First-principles data

At the rev-vdW-DF2 level, the B in-diffusion saddle point for the Al termination of Al$_{3}$Ti(110) (1.4 B/nm², most stable surface site ↔ most stable subsurface site within the top 2.15 Å) (remark: the highest saddle may be that of a move along the surface) shows a maximum host-atom displacement of 0.45 angstrom and an energy penalty for host lattice deformation of 0.50 eV.
According to rev-vdW-DF2, an adatom of fluorine on the Mo$_{3}$Si(110) surface terminated by silicon atoms (F adlayer at 10.3 at./nm² (7 at./cell), energetically preferred site of the most weakly held atom, rest of the layer still on the surface) (remark: metastable, as a structure with another adatom moved lies lower) has a largest atomic displacement in the host lattice caused by all the cell's fluorine atoms together of 0.38 angstrom and a substrate deformation energy per supercell caused by all its F atoms of 1.52 eV.
At the rev-vdW-DF2 level, atomic H on the ferromagnetic Ni(100) surface (1.8 H atoms/nm², most stable site) shows a maximum host-atom displacement of 0.04 angstrom and an energy penalty for host lattice deformation of 0.01 eV.
According to rev-vdW-DF2, the P in-diffusion saddle point for the Si termination of IrSi(011) (axes b < a < c, 1.3 P atoms/nm², between its most stable site on the surface and that up to 2.15 Å deep) (remark: the saddle leads to a state with a displaced host atom) has a maximum host-atom displacement of 2.10 angstrom and an energy penalty for host lattice deformation of 4.39 eV.
At the rev-vdW-DF2 level, the transition state for diffusion of F into the Sc-terminated ScSi(010) surface (axes c < a < b, the most weakly bound atom of an adsorbed layer of 5.2 F atoms/nm² (3 per cell), with the others left on the surface, between its most stable site up to 2.15 Å deep and that 2.15 to 4.3 Å deep) shows a largest atomic displacement in the host lattice caused by all the cell's fluorine atoms together of 1.23 angstrom and a substrate deformation energy per supercell caused by all its F atoms of 2.64 eV.
According to rev-vdW-DF2, subsurface interstitial N under the Si-terminated NbSi2(10-12) surface (1.0 N atoms/nm², most stable site 2.15 to 4.3 Å deep) has a maximum host-atom displacement of 0.42 angstrom and an energy penalty for host lattice deformation of 1.30 eV.
According to rev-vdW-DF2, the saddle point for O migration into the Pd(111) surface (10.1 at./nm² of adsorbed O (6 per simulation cell), path linking the weakest-bound atom's most stable surface and subsurface (to 2.15 Å depth) sites, others as surface spectators) (remark: the highest saddle may be that of a move along the surface; the saddle leads to a state with another adatom moved) has a largest atomic displacement in the host lattice caused by all the cell's oxygen atoms together of 1.03 angstrom and a substrate deformation energy per supercell caused by all its O atoms of 1.24 eV.
At the rev-vdW-DF2 level, the transition state for diffusion of C into the Mo(100) surface (1.3 C atoms/nm², between its most stable site up to 2.15 Å deep and that 2.15 to 4.3 Å deep) shows a maximum host-atom displacement of 0.37 angstrom and an energy penalty for host lattice deformation of 1.63 eV.